cubic perovskite YAlO3 (space group Pm-3m) | hybrid DFT (HSE06) | calculated lowest direct band-gap energy E_dir: 5.072 eV
Zn2CdHgTe4 (space group #115) | hybrid DFT (HSE06) | calculated lowest direct band-gap energy E_dir: 1.297 eV